Simulation summary

Zr3TiTa4Si4 (space group I4mm, #107) by DFT (PBEsol) -> average DOS within approximately ±0.4 eV of the Fermi level 0.455 states/eV per atom, highest zone-center phonon frequency of the computed cell 372.3 1/cm, mixing energy relative to ZrTaSi and TiTaSi in the P4/nmm structure 11.87 meV per atom
ScAl3AsS3 (space group Immm, #71) by r2SCAN meta-GGA -> average DOS within approximately ±0.4 eV of the Fermi level 0.487 states/eV per atom, highest zone-center phonon frequency of the computed cell 317.1 1/cm
TiTaGe2As2 (space group P4mm) by DFT (PBEsol) -> average DOS within approximately ±0.4 eV of the Fermi level 0.283 states/eV per atom, highest zone-center phonon frequency of the computed cell 316.2 1/cm
NiPt2Co (space group P4/mmm, #123) by PBEsol+SOC -> average DOS within approximately ±0.4 eV of the Fermi level 1.381 states/eV per atom, max. atomic spin moment ms 1.893 Bohr magnetons, maximum absolute local orbital moment 0.118 Bohr magnetons
Ti6InBi (space group P-6m2, #187) by DFT (PBEsol) -> average DOS within approximately ±0.4 eV of the Fermi level 1.285 states/eV per atom, highest zone-center phonon frequency of the computed cell 261.6 1/cm
BaSi2 (space group P63/mmc) by AM05 -> average DOS within approximately ±0.4 eV of the Fermi level 0.305 states/eV per atom
ZnY2ScN (space group P4/mmm, #123) by DFT (PBEsol) -> average DOS within approximately ±0.4 eV of the Fermi level 0.666 states/eV per atom, highest zone-center phonon frequency of the computed cell 509.9 1/cm
Nb6TeSe (space group Pm-3, #200) by WC -> average DOS within approximately ±0.4 eV of the Fermi level 0.561 states/eV per atom
ZrTiGe (space group I4/mmm, #139) by OFR2 -> average DOS within approximately ±0.4 eV of the Fermi level 0.982 states/eV per atom
AlB2-type BaGa2 by MS-B86bl -> average DOS within approximately ±0.4 eV of the Fermi level 0.598 states/eV per atom
Y4Hf3ZrPb4 (space group C2/m), on the lattice of Y4Hf3ZrSb4 by MS-PBEl -> average DOS within approximately ±0.4 eV of the Fermi level 1.055 states/eV per atom
NiWSe4 (space group P2/c, #13) by HISS -> average DOS within approximately ±0.4 eV of the Fermi level 0.425 states/eV per atom
TiTa3V2N6 (space group R32, #155) by HSE06 hybrid DFT -> average DOS within approximately ±0.4 eV of the Fermi level 0.250 states/eV per atom
InAl5N4Sb2 (space group R3, #146) by TM -> average DOS within approximately ±0.4 eV of the Fermi level 0.074 states/eV per atom
NbNi2Al3 (space group P4/mmm, #123) by r2SCAN meta-GGA -> average DOS within approximately ±0.4 eV of the Fermi level 0.413 states/eV per atom
TaIrPtZn (space group I-4m2) by HSE06 hybrid DFT -> average DOS within approximately ±0.4 eV of the Fermi level 0.131 states/eV per atom
rock-salt InN (space group Fm-3m) by WC -> average DOS within approximately ±0.4 eV of the Fermi level 0.210 states/eV per atom
ScAgAl (space group Amm2, #38) by DFT-LDA -> average DOS within approximately ±0.4 eV of the Fermi level 0.707 states/eV per atom
CoNiAs (space group P4/nmm, #129) by r2SCAN+rVV10 (remark: doubtful: the average over energy may be far from the value at the Fermi level itself, and can even change the other way) -> average DOS within approximately ±0.4 eV of the Fermi level 0.519 states/eV per atom
CaNiRuGe2 (space group I-4m2, #119) by HSE06 hybrid DFT -> average DOS within approximately ±0.4 eV of the Fermi level 0.267 states/eV per atom
RbK3N4F2 (space group Cm, #8) by DFT (PBEsol) -> average DOS within approximately ±0.4 eV of the Fermi level 0.385 states/eV per atom, highest zone-center phonon frequency of the computed cell 1903 1/cm, mixing energy relative to K2N2F and Rb2N2F in the C2/m structure 3.055 meV per atom
ZrVSn (space group I4/mmm) by DFT (PBEsol) -> average DOS within approximately ±0.4 eV of the Fermi level 0.729 states/eV per atom, highest zone-center phonon frequency of the computed cell 278.2 1/cm
niobium monosulfide (NbS) (space group P-6m2, #187) by SCAN -> average DOS within approximately ±0.4 eV of the Fermi level 0.579 states/eV per atom
Ca5Cd (space group P4/mmm, #123) by revTPSS -> average DOS within approximately ±0.4 eV of the Fermi level 1.004 states/eV per atom
MgCd3Ge8 (space group R-3m, #166) by mBEEF -> average DOS within approximately ±0.4 eV of the Fermi level 0.276 states/eV per atom
AuAgSn4 (space group P4/mmm, #123) by DFT (PBEsol) -> average DOS within approximately ±0.4 eV of the Fermi level 0.466 states/eV per atom, highest zone-center phonon frequency of the computed cell 141.5 1/cm
Mg4Sc3Ag (space group Im-3m, #229) by DFT (PBEsol) -> average DOS within approximately ±0.4 eV of the Fermi level 0.896 states/eV per atom, VRH shear modulus G 28.59 GPa, Hill-averaged Young's modulus 72.66 GPa, highest zone-center phonon frequency of the computed cell 281.5 1/cm, Voigt-Reuss-Hill Poisson ratio ν_VRH 0.271
ZrTiO2 (space group P321) by rSCAN -> average DOS within approximately ±0.4 eV of the Fermi level 0.145 states/eV per atom
In5GaS8 (space group I-4, #82), at p = 8 GPa by HISS -> average DOS within approximately ±0.4 eV of the Fermi level 0.076 states/eV per atom
Sc4Ga3Si5 (space group Cm, #8) by vdW-DF3-opt2 -> average DOS within approximately ±0.4 eV of the Fermi level 0.496 states/eV per atom
BaAuSnGe2 (space group I4mm) by HSE06 hybrid DFT -> average DOS within approximately ±0.4 eV of the Fermi level 0.235 states/eV per atom, mixing energy relative to BaAuSn3 and BaAuGe3 in the I4mm structure 17.08 meV per atom
Ti2AlAg (space group P4/mmm, #123) by r2SCAN meta-GGA -> average DOS within approximately ±0.4 eV of the Fermi level 1.087 states/eV per atom, highest zone-center phonon frequency of the computed cell 317.1 1/cm, mixing energy relative to TiAl and TiAg in the P4/mmm structure 7.185 meV per atom